DFT results

* CaSn2Te3 (space group Immm): r2SCAN+rVV10 electron band mass 0.14 m0
* Cs$_{2}$NaNdF$_{6}$ (space group #225): DFT (r2SCAN) electron band mass 0.47 m0
* Na6H5F (space group C2/m): DFT (r2SCAN) electron band mass 0.69 m0
* C$_{12}$H$_{12}$CdCl$_{2}$N$_{2}$ (space group #15): r2SCAN+rVV10 electron band mass 8.30 m0
* AgHfGe2O7 (space group C2): DFT (r2SCAN) electron band mass 9.10 m0
* Sr$_{6}$Bi$_{2}$Al$_{12}$O$_{27}$ (space group #146): DFT (r2SCAN) electron band mass 1.70 m0
* CsP2Se7Y (space group C2, monoclinic): r2SCAN+rVV10 electron band mass 0.53 m0
* CaBi$_{2}$F$_{8}$ (space group #139): DFT (r2SCAN) electron band mass 0.54 m0